Computed values

r²SCAN predicts that Y$_{2}$Mg$_{3}$SiGe (space group P$\bar{1}$) has a mean distance from Ge to its nearest neighbour of 2.477 Å.